Computed values

Crystal & Symmetry & Method & Remark & Highest-frequency Γ mode without LO–TO splitting [cm-1] \\
\hline
Cu4PdMg5 & No. 123 & PET-OMat-S (machine-learned potential) & without LO-TO splitting & 278 \\
Mg2NiAg & P4/mmm & PET-OMat-S (machine-learned potential) & without LO-TO splitting & 277 \\
Zn3S2Te & P63mc & Stillinger-Weber (force field) & without LO-TO splitting & 445 \\
In3Au2 & No. 194 & DFT-PBEsol & without LO-TO splitting & 143 \\
GaCuPd & No. 107 & PET-MAD-S 1.6 (machine-learned potential) & without LO-TO splitting & 199 \\
AlGa4N2P3 & No. 160 & PET-OMAD-S (machine-learned potential) & without LO-TO splitting & 680 \\
BaYPt2 & P4/mmm & PET-OMAD-S (machine-learned potential) & without LO-TO splitting & 180 \\
MnW4 & No. 87 & DFT-PBEsol & without LO-TO splitting & 222 \\
AlCuRhHf & No. 216 & MACE-MPA-0 (machine-learned potential) & without LO-TO splitting & 251 \\
ZnCaBaP2 & No. 36 & DFT-PBEsol & without LO-TO splitting & 289 \\
Zn6Se5Te & No. 157 & DFT-PBEsol & without LO-TO splitting & 228 \\
In3Ga2As4Sb & R3m & DFT-PBEsol & without LO-TO splitting & 252 \\
Sn4AgPd & No. 123 & PET-MAD-S 1.6 (machine-learned potential) & without LO-TO splitting & 145 \\
FeAuSb4 & P21/c & DFT-r2SCAN & without LO-TO splitting & 269 \\
NiPt4Co2Fe3 & No. 25 & DFT-r2SCAN & without LO-TO splitting & 246 \\
Ca5Zn4Ga & P4/mmm & PET-OMat-S (machine-learned potential) & without LO-TO splitting & 171 \\